| Compound | Space group | System | Functional | Result |
|---|---|---|---|---|
| MgCd5Te6 | P-4m2 | selenium substitutional on tellurium (site 1 of 3), substitution level 1/12 | PBEsol | ΔE_sub -0.30 eV |
| FeCo2PdB4 | P-1 | - | PBEsol | volume 8.2 Å3/atom |
| CaPd2SiP (100) surface | I4mm | film thickness 8.2 Å | r2SCAN | E_vac − E_F 4.10 eV |
| PdTa2Te6 | C2/m | - | HSE12s | N(E) within ~0.4 eV of E_F 0.191 states/eV per atom |